[DFT-r2SCAN] TiGeSi [Cmmm]: ρ_calc = 5.449 g/cm^3, average nearest-neighbor distance = 2.683 Å, a-axis length = 4.656 Å, b = 8.414 Å, c-axis length = 4.623 Å, average distance from the Ti site to its 10 nearest neighbors = 2.731 Å
[PET-OMat-S (machine-learned potential)] TiMoRu2 [Cmcm]: arithmetic mean of the Voigt and Reuss shear moduli = 84.36 GPa, VRH-averaged elastic modulus E = 225.8 GPa, Poisson's ratio (Voigt–Reuss–Hill average) = 0.338, v_L (polycrystal) = 5.959 km/s, isotropic aggregate V_S = 2.946 km/s, Debye characteristic temperature from elastic data = 401.2 K
[DFT (LDA)] Sr2ZnO3 [Immm]: formation energy = -2.55 eV per atom
[r2SCAN+SOC] Fr2KYCl6 [Fm-3m]: formation energy = -2.47 eV per atom
[MS0] AuSnBi [F-43m] (remark: doubtful): electronic DOS in a window of about ±0.2 eV centered on the Fermi energy = 0.351 states/eV per atom
[EAM (force field)] Fe2Co3Pt [P4mm] (remark: doubtful: it relaxed to a cell whose proportions differ from the given one's by over 8%): cell volume per atom = 11.5 Å^3/atom
[DFT-HSE06] Pb7CdTe8 [Pmmm]: calculated smallest direct gap = 1.108 eV
[DFT (LDA)] Pb2SnCl6 [R-3m]: cell volume per atom = 27.5 Å^3/atom